Calculated properties

Mg3Ag4Ga2 (C2/m) was studied in DFT (r2SCAN), where its DOS(E_F) equals 0.23 per eV per atom. Within r2SCAN+rVV10, LaSb3 (Pm-3m) is found to have a DOS(E_F) of 0.56 per eV per atom. Hf4MnRu3 (Pmmm) was studied in DFT (r2SCAN), where its DOS(E_F) equals 0.31 per eV per atom. Within DFT (r2SCAN), Sr2Pd3PtSn4 (P-4m2) is found to have a DOS(E_F) of 0.44 per eV per atom. Ta4Nb2Si3C3 (C2/c) was studied in DFT (r2SCAN), where its DOS(E_F) equals 0.31 per eV per atom. Within DFT (r2SCAN), GdCdGa (P-62m) is found to have a DOS(E_F) of 0.12 per eV per atom. Within DFT (r2SCAN), TaP4 (C2/c) is found to have a DOS(E_F) of 0.34 per eV per atom. Sr2YZrO6 (P2_1/c) was studied in DFT (r2SCAN), where its DOS(E_F) equals 0.66 per eV per atom. CoIrBi6 (C2/m) was studied in r2SCAN+rVV10, where its DOS(E_F) equals 0.045 per eV per atom. Within DFT (r2SCAN), SmMn2Ge2 (I4/mmm) is found to have a DOS(E_F) of 0.47 per eV per atom. AgGa6Al12 (R-3) was studied in DFT (r2SCAN), where its DOS(E_F) equals 0.37 per eV per atom. Zr2Pt9Sb (P4/mmm) was studied in DFT (r2SCAN), where its DOS(E_F) equals 0.30 per eV per atom. Ta5NbPt2 (P-4m2) was studied in DFT (r2SCAN), where its DOS(E_F) equals 1.12 per eV per atom. Fe2VTe3 (P21/m) was studied in r2SCAN+rVV10, where its DOS(E_F) equals 0.18 per eV per atom. Ca3Pd (Cmcm) was studied in DFT (r2SCAN), where its DOS(E_F) equals 0.54 per eV per atom. Within DFT (r2SCAN), LaMn2Ni3 (P6/mmm) is found to have a DOS(E_F) of 0.50 per eV per atom.